Computed values

monoclinic CuLa3O5 [P2_1/m] / r2SCAN+rVV10 / net magnetization 0.0 μ_B/atom
tetragonal Bi2ZnZr [I4/mcm] / r2SCAN+rVV10 / net magnetization 0.0 μ_B/atom
tetragonal HgGeSb2 [I-42d] / r2SCAN meta-GGA / net magnetization 0.0 μ_B/atom
cubic Hf3Sc2Be3O12 [Ia-3d] / r2SCAN meta-GGA / net magnetization 0.0 μ_B/atom
monoclinic CdBi2S4 [C2/m] / r2SCAN+rVV10 / net magnetization 0.0 μ_B/atom
trigonal PbMn2As [P-3m1] / r2SCAN meta-GGA / net magnetization 0.0 μ_B/atom
hexagonal Ga3ZnU2 [P6_3/mmc] / r2SCAN meta-GGA / net magnetization 0.0 μ_B/atom
rhombohedral Mo4AlN5 [R3m] / r2SCAN meta-GGA / net magnetization 0.0 μ_B/atom
CaBi(PO4)Cl2 [P-1] / r2SCAN+rVV10 / net magnetization 0.0 μ_B/atom
orthorhombic Co2AgO4 [Pbcm] / r2SCAN+U / net magnetization 0.0 μ_B/atom
tetragonal VMnZn3N4 [P-4] / r2SCAN meta-GGA (remark: the magnetic order is undecided) / net magnetization 0.0 μ_B/atom
ScTi2Se6 [P-31m] / r2SCAN+rVV10 / net magnetization 0.0 μ_B/atom
tetragonal W7TaSi16 [I4/mmm] / r2SCAN meta-GGA / net magnetization 0.0 μ_B/atom
triclinic Ni2YLaTe5 [P1] / r2SCAN+rVV10 / net magnetization 0.0 μ_B/atom
tetragonal Sr5P2O2 [I4/mmm] / r2SCAN meta-GGA / net magnetization 0.0 μ_B/atom
hexagonal CaBa3GeN4 [P-62c] / r2SCAN meta-GGA / net magnetization 0.0 μ_B/atom
monoclinic WZrO5 [C2/m] / r2SCAN+rVV10 / net magnetization 0.0 μ_B/atom
Mg3Mn2O5 [R-3m] / r2SCAN+U / net magnetization 0.0 μ_B/atom
LaCoInO5 [P-1] / r2SCAN+U / net magnetization 0.0 μ_B/atom
K3MnGa2O6(OH)4 [C2] / r2SCAN meta-GGA / net magnetization 0.0 μ_B/atom
orthorhombic Ni3NbP3 [Pmmn] / r2SCAN+rVV10 / net magnetization 0.0 μ_B/atom
tetragonal Sn4CoMn [P4/mcc] / r2SCAN meta-GGA / net magnetization 0.0 μ_B/atom
YCu4In [Cmmm] / r2SCAN meta-GGA / net magnetization 0.0 μ_B/atom
monoclinic BiAl5P4 [P2_1] / r2SCAN+rVV10 / net magnetization 0.0 μ_B/atom
monoclinic PbPt2RaFr3Sb3 [Pm] / r2SCAN+rVV10 / net magnetization 0.0 μ_B/atom
triclinic RuCsClO6 [P-1] / r2SCAN meta-GGA / net magnetization 0.0 μ_B/atom
monoclinic Rh2BaGe2As4 [P2_1/c] / r2SCAN meta-GGA / net magnetization 0.0 μ_B/atom
Co2Rh [Pnma] / GGA-PBEsol / net magnetization 1.4 μ_B/atom
Cu2Be2O5 [Pm] / r2SCAN meta-GGA / net magnetization 0.0 μ_B/atom
orthorhombic MgSmBa2N3 [P2_12_12_1] / r2SCAN meta-GGA (remark: 4f moments left out) / net magnetization 0.0 μ_B/atom
monoclinic Ag2Zn2O5 [C2] / r2SCAN+rVV10 / net magnetization 0.0 μ_B/atom
orthorhombic Ag6K6BrF23 [Fmm2] / r2SCAN meta-GGA / net magnetization 0.0 μ_B/atom